- amorphous HfO2 on amorphous InGa3Zn2O8, added F atom (bonded to 1 Zn at 2.16 Å and 2 Hf at 2.25 to 2.50 Å; at the interface) at an O vacancy with added 2 F (charge 0; 0.2 Å into the amorphous HfO2 from the interface) in a stack: HSE (remark: one small model of the interface; includes a wider rearrangement of the stack; a lower structure may be missing) intrinsic-atomic-orbital (IAO) charge of F (ground state) -0.63 e
- Cl/Au(100) with 11.9 Cl atoms nm⁻² adsorbed on the originally clean surface, reaction Cl(g) → Cl(surface), 1.34 nm² slab cell: RPBE//r²SCAN+rVV10 (remark: r2SCAN+rVV10 missed its lab check; a rebuilt layer, which a real surface needn't reach) mean reaction energy (from zero up to this coverage) -1.77 eV
- rock-salt BaO with 4 Ca for Ba in 16 formula units, one quasi-random cell, stress-free, space group P1, pseudocubic axes a ≤ b ≤ c: GGA-PBEsol (remark: the same calculation in r2SCAN+rVV10 missed its lab check; the cell is polar, so this may be a frozen ferroelectric's response) soft-mode frequency along a 47 cm-1, soft-mode frequency along b 115 cm-1, soft-mode frequency along c 132 cm-1, soft-mode share of the ionic permittivity along a 0.21, soft-mode share of the ionic permittivity along b 0.14, soft-mode share of the ionic permittivity along c 0.10
- S-doped InSb (F-43m, 2.3×10²⁰ cm⁻³, 1.56% of Sb sites substituted), ordered neutral dopants, r2SCAN+rVV10 lattice parameters of the pristine host, spin-orbit coupling neglected: LAK on r²SCAN geometries (remark: the same calculation in HSE06 missed its lab check; the band is ill-defined at some k-points; the sampled k-points may miss some valleys) optical effective mass of the electrons 0.167 m_e, unscreened plasma energy 1.36 eV